Computed values

Task: estimate the MACE-MPA-0 (machine-learned potential) result for C15 Al2La.
Answer: volume 22.4 Å³/atom

Q: What does TM give for S5Sn6 (#12)?
A: The N(E) within ~0.4 eV of EF is 0.302 states/eV per atom.

Task: estimate the r2SCAN result for Mg2Cu3SbO6 (R-3c).
Answer: E_form -1.76 eV atom⁻¹

Q: What does mTASK give for O6Pb2PtZn (#146)?
A: The me* is 0.92 m_0.

Task: estimate the PET-OMat-S (machine-learned potential) result for Cu2Mn2O6Te (#12) (remark: not the ground state; without LO-TO splitting).
Answer: highest-frequency Γ mode without LO–TO splitting 622 cm⁻¹

Q: What does r2SCAN give for Mg2Ge2S3Se (R-3m)?
A: The mh* (harmonic average over directions) is 0.335 m_0.

Q: What does TASK give for Pt2Si4Zr3 (#12) ((010) plane strained biaxially by +0.75%)?
A: The N(E) within ~0.2 eV of EF is 0.253 states/eV per atom.

Task: estimate the HISS result for Ni8B3C (P422).
Answer: N(E) within ~0.4 eV of EF 0.326 states/eV per atom

Q: What does PET-MAD-S 1.6 (machine-learned potential) give for Cs2PbTe2 (Ibam) (-1.2% biaxial strain in the (001) plane)?
A: The volume is 50.2 Å³/atom.

Q: What does r2SCAN give for GeS4Sc2 (#227) (keeping the Sc2GeSe4 lattice)?
A: The K0 is 38 GPa.

Task: estimate the r²SCAN+D3(BJ)-ATM result for Al2Cu3InSe6 (#5).
Answer: calculated minimum direct energy gap 0.991 eV

Task: estimate the PET-OMat-S (machine-learned potential) result for Pb3GeS2Se2 (Cmmm).
Answer: volume 26.8 Å³/atom